According to r²SCAN, LiMg7 [P-6m2] has an elongation of the equilibrium morphology of 1, a flatness of the Wulff construction of 1.01, a Wulff area ratio A_{hkl}/A_total for the dominant form of 46 %, an area-weighted mean surface energy from the Wulff construction of 0.69 J/m^2, an energy of formation for a particle 5 nanometres in size of 0.104 eV/atom and a sphericity of the Wulff shape of 0.93. According to r²SCAN, Ba4Mo3O10 (barium molybdenum oxide) [#139] has a volume of 14.3 A^3/atom. At the r²SCAN level, Ba3O2Br [#164] shows a formation energy from the elements of -2.43 eV/atom. According to r²SCAN, the (103) surface of MnV2O4 [I41/amd] (remark: may be polar) has a surface energy per unit area of 1.49 J/m^2. At the r²SCAN level, a neutral missing aluminum atom in Nb12Al3C8 (niobium aluminum carbide) [#193] (μ_Al at the Al-rich limit) shows a defect formation enthalpy ΔHf of 2.88 eV. According to r²SCAN, ordered AgInTe0.5S1.5 [#5] has a volume of 26.6 A^3/atom. At the r2SCAN+rVV10 level, the (011) surface of NiGa3(NO2)4(NO3)16 [P1] (remark: perhaps lowered by a distortion) shows a surface energy per unit area of 0.30 J/m^2. According to r²SCAN, Ba4ZrO6 [I4/mmm] has a volume of 18.9 A^3/atom. According to r²SCAN, LaCd3As3 (lanthanum cadmium arsenide) [#63] has a volume of 26.4 A^3/atom. At the learned potential, on a structure that it relaxed and DFT didn't level, zinc-blende ZnS(100) [#216] (slab: large) shows a ΔE_H* (MLFF energy and relaxation, not DFT-relaxed) of 1.51 eV. According to r2SCAN+rVV10, HfSiP(001) [#129] has a surface energy per unit area of 1.18 J/m^2. According to r²SCAN, the Gd-Hg compound GdHg2 [#191] has a formation energy from the elements of -0.49 eV/atom. At the r2SCAN+rVV10 level, the (10-14) surface plane of In6SnBr8 (indium tin bromide) [#148] shows a surface energy per unit area of 0.18 J/m^2. At the r2SCAN+rVV10 level, RaErAuTe3 (radium erbium gold telluride) [#63] shows a calculated density of 8.36 g/cm^3 and an energy above the convex hull of competing phases of -10 meV atom⁻¹. At the HSE06 level, LiBaP [P63/mmc] shows a magnetic moment of 0.00 μ_B/atom. According to r2SCAN+U, Ni8InSn8O3(BO3)15 [#146] (remark: the magnetic order is undecided) has a magnetic moment of 0.00 μ_B/atom. At the r²SCAN level, Mg8Hg16Cd7SnS32(102) [#121] shows a surface energy per unit area of 0.44 J/m^2. At the r2SCAN+rVV10 level, Ga2SbSe [#123] shows a magnetic moment of 0.00 μ_B/atom. According to r²SCAN, the (112) surface of Pt31AuS32 [Immm] has a surface energy per unit area of 1.24 J/m^2. At the GGA-PBEsol level, Ni5GeP [P4/mmm] shows a bulk modulus B of 216 GPa. At the vdW-DF-cx level, the (0001) surface plane of Pt3Se4 (platinum selenide) [#166] shows a surface energy per unit area of 0.33 J/m^2. At the GGA-PBEsol level, YMoN2 [Pnma] shows a formation energy from the elements of -1.31 eV/atom. At the LDA level, La4B6O15 [#15] shows a calculated density of 5.56 g/cm^3 and an energy above the convex hull of competing phases of -4 meV atom⁻¹. According to HSE06, β-gallium(III) selenide [#9] has a calculated electronic band gap of 2.11 eV. Experiment gives Ga2Se3 (Cc) a band gap of 1.98 eV (β, 300 K, electrical). At the r2SCANh level, ordered AgIn0.0625Ga0.4375Al0.5S2 [#82] shows a calculated electronic band gap of 2.67 eV. According to r²SCAN, the (001) surface plane of Ba8ZrNb19O36 (barium zirconium niobium oxide) [#123] has a ΔE_ads(CO) at the r²SCAN level of -0.998 eV. At the HSEsol level, Bi12In20PoSe47 [#1] shows a calculated lowest direct bandgap of 1.70 eV, a calculated density of 6.31 g/cm^3 and an energy above the convex hull of competing phases of 90 meV atom⁻¹. According to r2SCAN+rVV10, NiSi8As8S7(01-1) [#1] (spin-paired calculation) has a surface energy per unit area of 0.19 J/m^2. At the r2SCAN+U level, BaV3O8 (barium vanadium oxide) [#11] shows a bulk modulus B of 73 GPa. According to HSEsol, Mg8CdBe7Te16 (magnesium cadmium beryllium telluride) [#82] has a magnetic moment of 0.00 μ_B/atom. According to r²SCAN, Ba2PdO3 (barium palladium oxide) [#71] has a shear modulus G of 47 GPa and an E of 122 GPa. At the HSE06 level, Sr2DyMoO6 (strontium dysprosium molybdenum oxide) [#14] shows a volume of 13.8 A^3/atom.